First-principles data

Calculations on CdHg2ZnTe4 (No. 8) with SOGGA11-X yield a computed energy gap of 2.25 eV.